DFT results

an As dangling bond (backed by one As, one Ga and one In) with added F near the interface of Al2O3 on As-terminated In0.5Ga0.5As(001), 0.9 Å into the In0.5Ga0.5As from interface 1, the upper As-terminated (001) face of In0.5Ga0.5As against Al2O3 by DFT-r2SCAN (remark: one site in one model; the site was built around H, so may be tight; a lower structure may be missing; the passivant doesn't stay bonded at the defect; the defect moves or rebonds away from this site; not checked against measurements) → binding energy (positive if bound) relative to interstitial F 8.6 Å into the In0.5Ga0.5As (Fermi level at the VBM of In0.5Ga0.5As) 2.20 eV, binding energy (positive if bound) relative to interstitial F 8.6 Å into the In0.5Ga0.5As (Fermi level at mid-gap of In0.5Ga0.5As) 2.11 eV, binding energy (positive if bound) relative to interstitial F 8.6 Å into the In0.5Ga0.5As (Fermi level at the CBM of In0.5Ga0.5As) 2.07 eV